Calculated properties

hexagonal ScNi6Ge4 in P-6m2, #187, Sn_Ge (9-fold site), substituted fraction x = 1/12 / r²SCAN+SOC (remark: doubtful: it includes the strain energy of another functional's geometry) / substitution energy 1.1 eV
rhombohedral Ge3Si in R3m, #160, P_Ge (site 1 of 6), substituted fraction x = 1/24 / r²SCAN / substitution energy 0.6 eV
MgCd3Hg4Te8 in Pm, Pb substituting for Hg (site 1 of 4), 1 in 8 / GGA-PBEsol / substitution energy 0.4 eV
stibioclaudetite (SbAsO3) in P21/c, Zn substituting for Sb, 1 in 8 / rVV10 / substitution energy 1.9 eV
rhombohedral BaHf4S8 in R-3m, #166, O_S (site 2 of 2), substituted fraction x = 1/16 / optPBE-vdW (remark: doubtful: it includes the strain energy of another functional's geometry) / substitution energy -2.3 eV
cubic NbC, In_Nb, substituted fraction x = 1/16 / r²SCAN / substitution energy 5.2 eV
Mg2C3 in Pnnm, Y substituting for Mg, 1 in 16 / LAK (remark: doubtful: it includes the strain energy of another functional's geometry) / substitution energy 0.4 eV
orthorhombic Y4PtAl3 in Pmm2, #25, Cu_Pt, substituted fraction x = 1/4 / optB88-vdW (remark: doubtful: it includes the strain energy of another functional's geometry) / substitution energy 2.2 eV